isolated neutral Be–Zr diatomic system, lowest electronic state found, relative to the separate atoms | scalar-relativistic ωB97M-V (remark: not checked against measurements) | interaction energy at a separation of 0.35 Å 995.5 eV | interaction energy at a separation of 0.4 Å 708.9 eV | interaction energy at a separation of 0.45 Å 514.5 eV | interaction energy at a separation of 0.5 Å 381.4 eV | interaction energy at a separation of 0.6 Å 222.7 eV | interaction energy at a separation of 0.7 Å 137.7 eV
isolated neutral In–Re diatomic system, lowest electronic state found, relative to the separate atoms | scalar-relativistic Hartree-Fock (remark: not checked against measurements; lacks spin-orbit coupling, which matters here) | interaction energy at a separation of 1.1 Å 184.7 eV | interaction energy at a separation of 1.2 Å 123.4 eV | interaction energy at a separation of 1.3 Å 83.74 eV | interaction energy at a separation of 1.4 Å 57.07 eV | interaction energy at a separation of 1.5 Å 39.44 eV | interaction energy at a separation of 1.6 Å 26.69 eV
an isolated pair of neutral Ge and Rb atoms, lowest electronic state found, relative to the separate atoms | scalar-relativistic LDA (remark: not checked against measurements) | interaction energy at a separation of 0.3 Å 7661.3 eV | interaction energy at a separation of 0.35 Å 5137.1 eV | interaction energy at a separation of 0.4 Å 3588.7 eV | interaction energy at a separation of 0.45 Å 2556.5 eV | interaction energy at a separation of 0.5 Å 1873.3 eV | interaction energy at a separation of 0.6 Å 1063.8 eV
an isolated pair of neutral Co and Br atoms, lowest electronic state found, relative to the separate atoms | scalar-relativistic r²SCAN (remark: not checked against measurements) | interaction energy at a separation of 0.6 Å 844.1 eV | interaction energy at a separation of 0.7 Å 490.9 eV | interaction energy at a separation of 0.8 Å 289.3 eV
isolated neutral Al–Tc diatomic system, lowest electronic state found, relative to the separate atoms | scalar-relativistic r²SCAN (remark: not checked against measurements) | interaction energy at a separation of 0.2 Å 10260.0 eV | interaction energy at a separation of 0.25 Å 6291.0 eV | interaction energy at a separation of 0.3 Å 4106.8 eV | interaction energy at a separation of 0.35 Å 2836.7 eV | interaction energy at a separation of 0.4 Å 2042.9 eV | interaction energy at a separation of 0.45 Å 1483.3 eV
isolated neutral Be–Mo diatomic system, lowest electronic state found, relative to the separate atoms | scalar-relativistic Hartree-Fock (remark: not checked against measurements) | interaction energy at a separation of 0.8 Å 87.44 eV | interaction energy at a separation of 0.9 Å 55.05 eV | interaction energy at a separation of 1 Å 35.28 eV | interaction energy at a separation of 1.1 Å 23.46 eV | interaction energy at a separation of 1.2 Å 16.47 eV | interaction energy at a separation of 1.3 Å 11.92 eV
an isolated pair of neutral Ca and Re atoms, lowest electronic state found, relative to the separate atoms | scalar-relativistic MP2 (remark: not checked against measurements; lacks spin-orbit coupling, which matters here) | interaction energy at a separation of 1.6 Å 8.878 eV | interaction energy at a separation of 1.8 Å 4.146 eV | interaction energy at a separation of 2 Å 2.337 eV | interaction energy at a separation of 2.2 Å 1.883 eV | interaction energy at a separation of 2.4 Å 1.180 eV
isolated neutral Ar–Pb diatomic system, lowest electronic state found, relative to the separate atoms | scalar-relativistic ωB97M-V (remark: not checked against measurements; lacks spin-orbit coupling, which matters here) | interaction energy at a separation of 2.8 Å 0.110 eV | interaction energy at a separation of 3 Å -0.002 eV
an isolated pair of neutral Be and Pt atoms, lowest electronic state found, relative to the separate atoms | scalar-relativistic CCSD(T) (remark: not checked against measurements) | interaction energy at a separation of 0.15 Å 9049.8 eV | interaction energy at a separation of 0.2 Å 4992.6 eV | interaction energy at a separation of 0.25 Å 3056.9 eV | interaction energy at a separation of 0.3 Å 2008.0 eV | interaction energy at a separation of 0.35 Å 1369.1 eV | interaction energy at a separation of 0.4 Å 955.5 eV
isolated neutral Ca–Sn diatomic system, lowest electronic state found, relative to the separate atoms | scalar-relativistic PBE0 (remark: not checked against measurements) | interaction energy at a separation of 2 Å 3.997 eV | interaction energy at a separation of 2.2 Å 1.555 eV | interaction energy at a separation of 2.4 Å -0.089 eV | interaction energy at a separation of 2.6 Å -0.959 eV
isolated neutral P–Se diatomic system, lowest electronic state found, relative to the separate atoms | scalar-relativistic Hartree-Fock (remark: not checked against measurements) | interaction energy at a separation of 1.8 Å -0.223 eV | interaction energy at a separation of 2 Å -1.269 eV
isolated neutral Na–Cs diatomic system, lowest electronic state found, relative to the separate atoms | scalar-relativistic ωB97M-V (remark: not checked against measurements) | interaction energy at a separation of 3.25 Å -0.541 eV
isolated neutral W–Bi diatomic system, lowest electronic state found, relative to the separate atoms | scalar-relativistic LDA (remark: not checked against measurements) | interaction energy at a separation of 1 Å 354.3 eV | interaction energy at a separation of 1.1 Å 227.2 eV
isolated neutral Zr–Te diatomic system, lowest electronic state found, relative to the separate atoms | scalar-relativistic LDA (remark: not checked against measurements) | interaction energy at a separation of 1.4 Å 50.53 eV | interaction energy at a separation of 1.5 Å 33.51 eV | interaction energy at a separation of 1.6 Å 21.59 eV | interaction energy at a separation of 1.8 Å 6.235 eV | interaction energy at a separation of 2 Å -1.126 eV | interaction energy at a separation of 2.2 Å -4.269 eV
isolated neutral C–Os diatomic system, lowest electronic state found, relative to the separate atoms | scalar-relativistic ωB97M-V (remark: not checked against measurements) | interaction energy at a separation of 0.2 Å 7204.3 eV | interaction energy at a separation of 0.25 Å 4406.5 eV | interaction energy at a separation of 0.3 Å 2877.4 eV | interaction energy at a separation of 0.35 Å 1939.7 eV | interaction energy at a separation of 0.4 Å 1340.6 eV | interaction energy at a separation of 0.45 Å 951.8 eV
isolated neutral Br–Rb diatomic system, lowest electronic state found, relative to the separate atoms | scalar-relativistic CCSD(T) (remark: not checked against measurements) | interaction energy at a separation of 2 Å 2.960 eV | interaction energy at a separation of 2.2 Å -0.634 eV | interaction energy at a separation of 2.4 Å -2.516 eV